First-principles data

- HfZrO4 (Pc, #7), H_i–Mg_Hf center, N↑ − N↓ equivalent to 1 μB at q = -2 and 0 μB at q = -3: HISS (remark: one charge is never the lowest (negative U); the pair isn't bound at some charges) mass-weighted displacement ΔQ between the charge states (-2/-3) 5.59 amu^½ Å, largest displacement of an atom between the charge states (-2/-3) 0.80 Å
- beta-Si3N4, Ti_Si–Mg_Si center, N↑ − N↓ equivalent to 0 μB at q = -2 and 1 μB at q = -3: HSE06 (remark: the pair isn't bound at some charges) mass-weighted displacement ΔQ between the charge states (-2/-3) 1.10 amu^½ Å, largest displacement of an atom between the charge states (-2/-3) 0.10 Å